Within r²SCAN+D3(BJ), P substituting for Se (site 4 of 7) in NbW3Se7Te [P3m1] (1 in 21) is found to have a lattice parameter a of 3.363 angstrom, a cell parameter along the c axis of 26.15 angstrom, an average nearest-neighbor distance at the 3-coordinate dopant site of 2.432 angstrom and a ΔV_atom/V_atom of -0.248 %.
A neutral Ti vacancy (15-fold site) in Ti5Pt3 [P63/mcm] (32-atom cell) was studied in r²SCAN, where its density of electronic states g(E) within roughly 0.4 eV on either side of the Fermi level equals 1.027 states/eV per atom.